Computed values

Compound	Symmetry	Method	Remark	K/G	P-wave velocity V_P [km s⁻¹]	Transverse sound velocity [km s⁻¹]	Average elastic wave velocity v_m [km s⁻¹]	Debye temperature T_D [K]	Lower limit of lattice thermal conductivity [W/(m K)]
tetragonal ScRh4Al3	#123	DFT-r2SCAN	metallic, and in good metals electrons carry most of the heat	2.01	6.39	3.49	3.90	481	1.3
rhombohedral GaAlBi2	#160	r2SCAN+rVV10	metallic, and in good metals electrons carry most of the heat	1.80	3.44	1.94	2.16	203	0.41
tetragonal Zn2SnSiAs4	#82	DFT-r2SCAN	-	1.68	4.90	2.82	3.13	326	0.72
trigonal LaTiTeO6	#149	DFT-r2SCAN	-	2.58	6.13	3.10	3.47	430	1.2